When NaGdPo2 in No. 166 is calculated with r2SCAN+rVV10, the volume is 34 Å^3/atom.
When PbHfBr6 in C2/m is calculated with r2SCAN+rVV10, the volume is 33 Å^3/atom.
When Rb3TcH8 in No. 121 is calculated with r2SCAN, the volume is 15 Å^3/atom.
We ran r2SCAN+rVV10 on C14H11GdN2O11 in No. 2 and found that its volume is 10 Å^3/atom.
When C14H14BrNO5 in No. 4 is calculated with r2SCAN+rVV10, the volume is 10 Å^3/atom.
When Li2AgBi3Se6 in No. 12 is calculated with r2SCAN, the volume is 25 Å^3/atom.
When Y5BiTe4 in No. 139 is calculated with r2SCAN+rVV10, the volume is 29 Å^3/atom.
We ran r2SCAN on AuSn3 in No. 121 and found that its volume is 25 Å^3/atom.
We ran r2SCAN on TiNbSi in Pnma and found that its volume is 16 Å^3/atom.
When Y4PdGe8 in No. 25 is calculated with r2SCAN, the volume is 21 Å^3/atom.
When Ba2Ti3Ta4O18 in P21/c is calculated with r2SCAN, the volume is 13 Å^3/atom.
When K2LiAsO4 in C2/m is calculated with r2SCAN, the volume is 15 Å^3/atom.
We ran r2SCAN on Ti2PdN in No. 63 and found that its volume is 13 Å^3/atom.
We ran r2SCAN on TbNiB4 in I4/mmm and found that its volume is 10 Å^3/atom.
We ran r2SCAN on Sr2CaPt7Al2 in No. 166 and found that its volume is 19 Å^3/atom.
We ran r2SCAN on NiIr2Zn8 in No. 71 and found that its volume is 14 Å^3/atom.